{"formula": "amorphous InGaZnO4", "case": "O atom (neighbours Zn at 1.86 Å (which has 4 O), Ga at 2.03 Å (6 O), Zn at 2.11 Å (5 O), In at 2.24 Å (6 O)), defect-free, quenched sample 7, 1 eV broadening, energy scale calibrated to ZnO's measured peak", "xc": "LAK with a full core hole on r2SCAN geometries", "remark": "not checked against measurements; a learned potential made the glass", "peak cross-section of the O K-edge absorption (1st of 2 peaks) [Mb]": 1.07, "peak cross-section of the O K-edge absorption (2nd of 2 peaks) [Mb]": 0.80}